According to transition-state theory on r2SCAN+rVV10, the reaction [C4H11O3P]* + Ru(tmm)(CO)3 → [C4H11O3P]Ru(tmm)(CO)2* + CO (Ru(tmm)(CO)3 = tricarbonyl(trimethylenemethane)ruthenium) at a full inhibitor layer of butylphosphonic acid (bound by BuPO3H2 → PC4H10O3* + ½ H2; 5.4 per nm²) on pristine W(110) (cell footprint 1.48 nm², gas pressure set to 10 Pa) (remark: not checked against measurements; from a constrained structure, not a true saddle; with estimated vibrations) has a log10 of the pre-exponential factor for the reaction from the adsorbed state in s⁻¹ at 250 °C of 10.3 and a log10 k_fwd (k_fwd in s⁻¹, adsorbed reactant) at 250 °C of -51.0.
According to transition-state theory on r2SCAN+rVV10, the reaction O-H* + Hf(MeCp)2Me2 → O-Hf(MeCp)Me2* + MeCpH (Hf(MeCp)2Me2 = dimethylbis(methylcyclopentadienyl)hafnium) on a-HfO2 (6.7 OH/nm²) (cell footprint 1.19 nm², gas pressure set to 10 Pa) (remark: this method missed its lab check on sticking probabilities; a lower path may exist; crowded by its periodic images; one patch of a glass that a learned potential made; with estimated vibrations) has a log10 of the pre-exponential factor for the reaction from the adsorbed state in s⁻¹ at 250 °C of 11.6 and a log10 k_fwd (k_fwd in s⁻¹, adsorbed reactant) at 250 °C of -0.9.